DFT results

Q: What does DFT-LDA give for HfN in P-62m, hexagonal ((0001) biaxial strain, ε = +3%)?
A: The DOS near E<sub>F</sub> (about ±0.2 eV) is 0.636 states/eV per atom.